Calculated properties

We ran HSE06 on r2SCAN+rVV10 geometries on zinc blende Al0.67Sc0.33N with P on 2.08% of the anion sites (stress-free, one quasi-random Al32Sc16PN47 cell) (remark: this method missed its lab check) and found that its theoretical energy gap (counting any defect levels) is 3.32 eV. We ran HSE06 on r2SCAN+rVV10 geometries on (Ca, Ge)-codoped w-GaN with Ca on 12.5% and Ge on 12.5% of cation sites (stress-free, one quasi-random Ga36Ca6Ge6N48 cell, uniform polarization reversal through the layered hexagonal structure) and found that its theoretical energy gap (at the transition state) is 2.16 eV. When tetragonal (P42/nmc) Hf0.5Zr0.5O2 with Y on 6.25% of the cation sites and H on 3.12% of the anion sites (stress-free, one quasi-random Hf15Zr15Y2O62H2 cell) is calculated with r²SCAN (remark: not checked against measurements; the tetragonal cell has distorted in this method), the theoretical energy gap (counting any defect levels) is 4.55 eV. We ran r²SCAN on sphalerite-structure AlN:(Sr,Ge) with 8.33 at.% Sr and 8.33 at.% Ge relative to all cations (stress-free, one quasi-random Al40Sr4Ge4N48 cell) (remark: the same calculation in HSE06 missed its lab check) and found that its theoretical energy gap (counting any defect levels) is 2.54 eV. When sphalerite-structure GaN:(Li,Ti) with 2.08 at.% Li and 4.17 at.% Ti relative to all cations (stress-free, one quasi-random Ga45Ti2LiN48 cell) is calculated with HSE06 on r2SCAN+rVV10 geometries (remark: this method missed its lab check), the theoretical energy gap (counting any defect levels) is 2.75 eV. We ran r²SCAN on (Mg, W) co-doped layered hexagonal AlN with 25% Mg and 8.33% W on the cation sites, layers held flat (stress-free, one quasi-random Al32Mg12W4N48 cell) (remark: the same calculation in HSE06 missed its lab check; a structure has almost no gap, so the k-mesh may be too coarse) and found that its theoretical energy gap (counting any defect levels) is 0.06 eV. When parallel (P) GaSe-type AlSe on SnS2, stacked AbC BccB from bottom to top (sites lettered from the bottom, anions in capitals, strained to a common lattice) is calculated with optB86b-vdW (remark: not checked against measurements), the theoretical energy gap is 0.65 eV. We ran HSE06 on r2SCAN+rVV10 geometries on polar orthorhombic (Pca21) HfO2 with uncompensated vacancies on 3.12% of the O sites ((001) film at -2% biaxial strain, Hf32O62 cell, uniform polarization reversal with oxygen crossing the cation planes, through Pbcm) and found that its theoretical energy gap (at the transition state) is 2.74 eV. When anatase TiO2 with 2 W_Ti + 1 Ti vacancy per 16 f.u. (lowest arrangement found, stress-free, space group C2) is calculated with DD-PBE0 on r2SCAN+rVV10 geometries (remark: not checked against measurements), the theoretical energy gap is 3.33 eV. When a 4-layer GaSe stack with AbbA BccB AbbA BaaB stacking (sites lettered from the bottom, anions in capitals) is calculated with r2SCAN+rVV10 (remark: not checked against measurements), the theoretical energy gap is 1.71 eV. We ran HSE06 on r2SCAN+rVV10 geometries on Ruddlesden-Popper-type Ba3Hf2O7 ((001) film at -2% biaxial strain, space group Ccce) (remark: not checked against measurements; its symmetry isn't settled) and found that its theoretical energy gap is 5.20 eV. We ran HSE06 on r2SCAN+rVV10 geometries on polar orthorhombic Hf0.75Zr0.25O2 (space group 29) with a cation-site Ge fraction of 3.12% (stress-free, one quasi-random Hf23Zr8GeO64 cell, uniform polarization reversal with oxygen crossing the cation planes, through Pbcm) and found that its theoretical energy gap (at the transition state) is 5.30 eV. We ran HSE on tetragonal (P42/nmc) HfO2 with N on 1.56% of the anion sites and H on 1.56% of the anion sites (stress-free, Hf32O62NH cell) (remark: not checked against measurements) and found that its theoretical energy gap (counting any defect levels) is 5.47 eV. We ran HSE06 on r2SCAN+rVV10 geometries on 1L-ZrS2 on polar 1L-CuGaP2Se6 (√3×√3 on 1×1 cells, rotated by 30°, the polar layer strained to fit, the polar layer's dipole away from ZrS2, which lies on its side without the Cu) (remark: not checked against measurements) and found that its theoretical energy gap is 1.37 eV. When a SnS-type PbGeSSe monolayer with Ge and Se on top and Pb and S on the bottom (relaxed from a polar start) is calculated with r2SCAN+rVV10 (remark: not checked against measurements), the theoretical energy gap is 1.34 eV. When vacancy-compensated antipolar Pbca-ZrO2 (6.25 cation% Al, 3.12 cation% Si, 1.56% of O sites vacant) (stress-free, one quasi-random Zr29Al2SiO63 cell) is calculated with DFT-LDA (remark: not checked against measurements), the theoretical energy gap (counting any defect levels) is 3.54 eV. When titanium-doped HfO2, orthorhombic, space group Pbcn (No. 60), 6.25% cation-site doping (clamped to the polar phase's (001) plane at +2% biaxial strain, in its own lowest orientation, one quasi-random Hf30Ti2O64 cell) is calculated with HSE06 on r2SCAN+rVV10 geometries (remark: not checked against measurements), the theoretical energy gap (counting any defect levels) is 4.74 eV. We ran r2SCAN+rVV10 on (Ca, Zr)-codoped w-GaN with Ca on 8.33% and Zr on 8.33% of cation sites ((0001) film at +2% biaxial strain, one quasi-random Ga40Ca4Zr4N48 cell) (remark: the same calculation in HSE06 missed its lab check) and found that its theoretical energy gap (counting any defect levels) is 1.89 eV. When (Zn, Si) co-doped layered hexagonal AlN with 16.7% Zn and 16.7% Si on the cation sites, layers held flat (clamped to the wurtzite phase's (0001) plane at 0% biaxial strain, one quasi-random Al32Zn8Si8N48 cell) is calculated with DFT-LDA (remark: the same calculation in HSE06 missed its lab check), the theoretical energy gap (counting any defect levels) is 2.67 eV. We ran HSE06 on r2SCAN+rVV10 geometries on polar orthorhombic (Pca21) Hf0.5Zr0.5O2 with Sr on 6.25% of the cation sites and Ta on 12.5% of the cation sites (stress-free, one quasi-random Hf13Zr13Ta4Sr2O64 cell, uniform polarization reversal with the polar and spacer layers swapping roles) (remark: another path to the same state is lower) and found that its theoretical energy gap (at the transition state) is 5.44 eV. When Pca2_1 Hf0.5Zr0.5O2:(La,Gd) with 6.25% La and 6.25% Gd on the cation sublattice and 3.12% charge-compensating V_O on the O sublattice (stress-free, one quasi-random Hf14Zr14La2Gd2O62 cell) is calculated with GGA-PBEsol (remark: not checked against measurements; 4f levels left out), the theoretical energy gap (counting any defect levels) is 3.76 eV. We ran HSE06 on r2SCAN+rVV10 geometries on Pca2₁ HfO2 with 6.25% La on cation sites, compensated by vacancies on 1.56% of O sites ((111) film at -3% biaxial strain, one quasi-random Hf30La2O63 cell, uniform polarization reversal with the polar and spacer layers swapping roles) and found that its theoretical energy gap (at the transition state) is 5.13 eV. We ran r²SCAN on antipolar orthorhombic (Pbca) ZrO2 with Sr on 6.25% of the cation sites and Mo on 6.25% of the cation sites (stress-free, one quasi-random Zr28Sr2Mo2O64 cell) (remark: not checked against measurements) and found that its theoretical energy gap (counting any defect levels) is 2.12 eV. We ran HSE on monoclinic (P21/c) HfO2 with Y on 6.25% of the cation sites and W on 3.12% of the cation sites (stress-free, one quasi-random Hf29Y2WO64 cell) (remark: not checked against measurements) and found that its theoretical energy gap (counting any defect levels) is 3.94 eV. We ran r²SCAN on layered hexagonal (held flat) GaN with Ca on 25% of the cation sites and Ge on 25% of the cation sites (stress-free, one quasi-random Ga24Ca12Ge12N48 cell) (remark: the same calculation in HSE06 missed its lab check) and found that its theoretical energy gap (counting any defect levels) is 0.83 eV. We ran HSE06 on r2SCAN+rVV10 geometries on Pca2₁ Hf0.25Zr0.75O2 with 6.25% Sc on cation sites, compensated by vacancies on 1.56% of O sites (stress-free, one quasi-random Zr23Hf7Sc2O63 cell, uniform polarization reversal with the polar and spacer layers swapping roles) and found that its theoretical energy gap (at the transition state) is 5.46 eV. When a BaTiO3-based perovskite alloy with 4 Y on the Ba sublattice and 4 Al on the Ti sublattice per 8 formula units (one quasi-random cell, stress-free, space group P1) is calculated with DD-PBE0 on r2SCAN+rVV10 geometries (remark: not checked against measurements), the theoretical energy gap is 4.22 eV. When Pca2₁ HfO2 with 12.5% Y on cation sites, compensated by vacancies on 3.12% of O sites ((111) film at 0% biaxial strain, one quasi-random Hf28Y4O62 cell, uniform polarization reversal with the polar and spacer layers swapping roles) is calculated with HSE06 on r2SCAN+rVV10 geometries, the theoretical energy gap (at the transition state) is 5.50 eV. We ran DFT-LDA on Pca2₁ HfO2 with 6.25% Ca on cation sites, compensated by vacancies on 3.12% of O sites (clamped to the polar phase's (111) plane at -2% biaxial strain, in its own lowest orientation, one quasi-random Hf30Ca2O62 cell) (remark: not checked against measurements) and found that its theoretical energy gap (counting any defect levels) is 3.55 eV. When cerium-doped HfO2, orthorhombic, space group Pbcn (No. 60), 6.25% cation-site doping (clamped to the polar phase's (001) plane at +1% biaxial strain, in its own lowest orientation, one quasi-random Hf30Ce2O64 cell) is calculated with r2SCAN+rVV10 (remark: not checked against measurements), the theoretical energy gap (counting any defect levels) is 2.33 eV. When planar-constrained hexagonal h-GaN with 16.7% of the cations replaced by In (clamped to the wurtzite phase's (0001) plane at -3% biaxial strain, one quasi-random Ga40In8N48 cell) is calculated with HSE06 on r2SCAN+rVV10 geometries (remark: this method missed its lab check), the theoretical energy gap (counting any defect levels) is 2.28 eV. When anatase TiO2 with 1 In for Ti and 1 Sb for Ti in 16 formula units (lowest arrangement found, stress-free, space group P1) is calculated with HSE06 on r2SCAN+rVV10 geometries (remark: not checked against measurements), the theoretical energy gap is 3.77 eV.